Computed values

HSE06 predicts that a Si atom (bonded to 4 O at 1.58 to 1.70 Å; 1.8 Å from the defect's centre; 1.1 Å into the amorphous SiO2 from the interface) at an O vacancy (charge +2; 0.6 Å into the amorphous SiO2 from the interface) in a stack of monoclinic HfO2(001) on amorphous SiO2 (remark: one small model of the interface; atoms move off their sites) has a ground-state intrinsic atomic orbital (IAO) charge on the silicon atom of 1.78 e.
HSE06 gives a Si atom (bonded to 4 O at 1.60 to 1.61 Å; 1.3 Å into the amorphous SiO2 from the interface) in a stack of SiO2 on diamond(111) (remark: one small model of the interface) a ground-state intrinsic atomic orbital (IAO) charge on the silicon atom of 1.82 e.
HSE06 gives a Si atom (bonded to 1 O at 1.64 Å and 2 Si at 2.33 Å; 0.0 Å from the defect's centre; 1.3 Å into the Si from the interface) at a Si dangling bond (backed by two Si and one O) (charge 0; spin moment 1 μB; 1.3 Å into the Si from the interface) in a stack of SiO2/Si(001) interface (remark: one small model of the interface) a ground-state intrinsic atomic orbital (IAO) charge on the silicon atom of 0.54 e.
HSE06 gives a Si atom (bonded to 4 N at 1.71 to 1.84 Å; 3.1 Å from the defect's centre; 6.9 Å into the amorphous Si3N4 from the other interface) at an N vacancy (charge -2; spin moment 1 μB; 4.6 Å into the amorphous Si3N4 from the interface) in a stack of Si3N4 with an overlayer of SiO2 (remark: one small model of the interface; atoms move off their sites) a ground-state intrinsic atomic orbital (IAO) charge on the silicon atom of 1.50 e.
HSE06 predicts that a Si atom (bonded to 4 Si at 2.36 to 2.37 Å; 2.5 Å from the defect's centre; 0.7 Å into the Si from the interface) at interstitial H (charge -1; 1.9 Å into the Si from the interface) in a stack of Si/Si0.75Ge0.25(001) pseudomorphic heterostructure (remark: one small model of the interface) has a ground-state intrinsic atomic orbital (IAO) charge on the silicon atom of 0.02 e.
HSE06 gives a Si atom (bonded to 1 H at 1.49 Å and 3 O at 1.62 to 1.64 Å; bonded to the added H; 1.5 Å into the amorphous HfO2 from the SiO2/HfO2 interface nearest the channel's upper face) at an O vacancy with added H (charge +1; at the SiO2/HfO2 interface nearest the channel's upper face) in a stack of HfO2/SiO2 doped with La on (001)-oriented Si (remark: one small model of the interface; includes a wider rearrangement of the stack; atoms move off their sites) a ground-state intrinsic atomic orbital (IAO) charge on the silicon atom of 1.44 e.
HSE06 predicts that a Si atom (bonded to 2 O at 1.58 to 1.64 Å and 2 N at 1.74 to 1.77 Å; bonded to the added O; 2.0 Å into the amorphous Si4O5N2 from the interface) at a Si dangling bond (backed by two N and one O) with added O (charge -1; 2.7 Å into the amorphous Si4O5N2 from the interface) in a stack of Si4O5N2/Si(001) interface (remark: one small model of the interface) has a ground-state intrinsic atomic orbital (IAO) charge on the silicon atom of 1.66 e.
HSE06 predicts that a Si atom (bonded to 3 Si at 2.35 to 2.43 Å; 2.0 Å from the defect's centre; 6.6 Å into the Si0.75Ge0.25 from the interface) at a Ge vacancy (charge -1; spin moment 1 μB; 7.7 Å into the Si0.75Ge0.25 from the interface) in a stack of SiO2-capped Si0.75Ge0.25(001) pseudomorphically strained to silicon (remark: one small model of the interface; the alloy is an ordered stand-in) has a ground-state intrinsic atomic orbital (IAO) charge on the silicon atom of -0.09 e.
HSE06 predicts that a Si atom (bonded to 4 O at 1.58 to 1.72 Å; 2.9 Å from the defect's centre; 1.3 Å into the amorphous SiO2 from the interface) at an O vacancy (charge +2; 2.9 Å into the amorphous SiO2 from the interface) in a stack of amorphous SiO2 on amorphous InGaZnO4 (model 2) (remark: one small model of the interface; includes a wider rearrangement of the stack; atoms move off their sites) has a ground-state intrinsic atomic orbital (IAO) charge on the silicon atom of 1.81 e.
HSE06 gives a Si atom (bonded to 1 H at 1.72 Å and 4 Si at 2.33 to 2.52 Å; bonded to the added H; 7.4 Å into the Si from the Si/SiO2 interface at the channel's upper face) at interstitial H (charge -1; 7.4 Å into the Si from the Si/SiO2 interface at the channel's lower face) in a stack of Hf0.5Zr0.5O2 on Si(001) with an interfacial SiO2 layer (remark: one small model of the interface) a ground-state intrinsic atomic orbital (IAO) charge on the silicon atom of 0.07 e.